{"formula": "α-Si3N4", "sg": "P31c", "case": "Ge substituting for Si (site 2 of 2), 1 in 12", "xc": "r2SCAN+rVV10", "remark": "doubtful: it includes the strain energy of another functional's geometry", "ΔE_sub [eV]": 2.74}
{"formula": "ordered PtS0.5Se1.5", "sg": "P2/m", "case": "ultrathin sheet, 2 ML", "xc": "r2SCAN+rVV10", "remark": "doubtful", "N(E) within ~0.2 eV of EF [states/eV per atom]": 0.101}
{"formula": "intermetallic RuCuAl4", "sg": "I422", "case": "(100) surface, film 6.0 angstroms in thickness", "xc": "PBE", "vacuum work function [eV]": 4.27}
{"formula": "ordered Ge0.7Si0.3", "sg": "Cm", "case": "P at the Si position (site 1 of 3), 1 of 9 replaced", "xc": "optB88-vdW", "remark": "doubtful: it includes the strain energy of another functional's geometry", "ΔE_sub [eV]": 0.51}